Computed values

Q: What does DFT-r2SCAN give for SnAg2Y3 (Cmmm)?
A: The mean Bader atomic volume of yttrium is 17.5 Å^3, the mean Bader atomic volume of silver is 30.4 Å^3 and the mean Bader atomic volume of tin is 36.3 Å^3.

Q: What does DFT-r2SCAN give for CoMg3Y3 (Fd-3m)?
A: The mean Bader atomic volume of yttrium is 20.6 Å^3, the mean Bader atomic volume of magnesium is 27.4 Å^3 and the mean Bader atomic volume of cobalt is 33.8 Å^3.